[r2SCAN+U+rVV10 and HSE06] MnF4 (space group P21/c): total (electronic + ionic) dielectric constant = 4.8
[HSE06 + spin-orbit coupling] CuMg2GaS4 (space group I-42m), electrons: Seebeck coefficient at 300 K and a carrier concentration of 1e+18 cm⁻³ = -313 uV/K, Seebeck coefficient at 300 K and a carrier concentration of 1e+19 cm⁻³ = -136 uV/K, Seebeck coefficient at 300 K and a carrier concentration of 1e+20 cm⁻³ = -36 uV/K
[DFT (r2SCAN)] BiB3O6 (space group Pca21), at 600 K: upper cut-off frequency enclosing 50% of the integrated spectral thermal conductivity κ(ω) = 158 cm^-1, upper cut-off frequency enclosing 90% of the integrated spectral thermal conductivity κ(ω) = 628 cm^-1
[DFT (r2SCAN)] SrGeV2O8 (space group C2/c) (remark: without LO-TO splitting): top zone-centre optical mode = 1004 cm^-1